Compound, Symmetry, System, Functional, Remark, Result
tantalum heminitride (Ta₂N), No. 162, "Ti diffusing by the vacancy mechanism, on the Ta sublattice, in a pair with one Ta vacancy", r²SCAN, -, "QB(Ti, TS) from Bader charge analysis 0.99 e; local magnetic moment on Ti in the transition state 0.0 μB; relaxation volume at the saddle point -4.8 Å^3; nearest titanium-nitrogen distance at the transition state 2.58 Å; nearest titanium-tantalum distance at the transition state 2.68 Å"
2H-MoS2, P63/mmc, "Re on Mo's site, with the pure elements as reservoirs", HSE06, a hybrid suits this metal reservoir poorly; not checked against measurements, "energy of defect formation with the Fermi level at the gap centre 1.66 eV; equilibrium charge state for a mid-gap Fermi level 1 e; E_f(q = +1, EF = E_VBM) 0.94 eV; E_f(q = 0, EF = E_VBM) 1.87 eV"
magnesium monoxide (MgO), -, "N–H complex (N_O–Hᵢ), charge 0, C3v symmetry, local vibrational mode: the 2nd highest of 2, a bend or wag of H across its bond to N, 2-fold degenerate", HSE06 at r2SCAN's lattice, -, mode frequency (harmonic) 1208 cm-1
"HF/hydroxylated m-ZrO₂(-111), θ(HF) = 4.5 nm⁻², bridging OH before adsorption 4.5 nm⁻²", -, 1.33 nm² slab cell, r2SCAN+rVV10, "a rebuilt layer, which a real surface needn't reach; from a provisional projection", "ICOHP_avg,before of retained O–Zr back bonds for surface O that ends up bonded to 1 added H -4.36 eV; final-state average ICOHP of the unbroken back bonds to Zr of surface O atoms having 1 added H neighbours -2.85 eV"